compound, case, theory, remark, breaking C–C bond length in the transition state [Å], "imaginary frequency of the transition state (magnitude, rigid slab) [1/cm]", net Bader charge on the adsorbate in the activated complex [e], zero-point energy correction to the forward activation energy [eV]
"loss of a C atom from CH3C* to the Al/Ru-terminated RuAl(110) surface, leaving CH3* + C*", -, rev-vdW-DF2, -, 2.14, 347, -0.83, -0.07
the reaction CHCHCHCC* → CHCHCH* + C2* on Al/Cu-terminated η2-CuAl(001) (axes b < c < a), -, rev-vdW-DF2, the surface itself rearranges, 2.28, 320, -3.55, -0.06
CH2CCH* dissociating to CH2C* + CH* on Mo/Si-terminated tetragonal MoSi2 (110), -, rev-vdW-DF2, -, 2.01, 254, -1.76, -0.12
the reaction CHCHC* → CHC* + CH* on Ni-terminated δ-Ni2Si(100) (axes b < a < c) precovered with 15.3 Si per nm², 1.05 nm² cell, rev-vdW-DF2, the surface itself rearranges, 2.28, 260, -3.17, -0.10